Calculated properties

Q: What does binary-encounter-Bethe (BEB) theory on Hartree-Fock orbitals with an ωB97M-V threshold give for gaseous AlF2I (name: difluoroiodoaluminium) (remark: not checked against measurements)?
A: The maximum total electron ionization cross section σ_max is 8.58 Å² and the incident electron energy at maximum ionization cross section is 74 eV.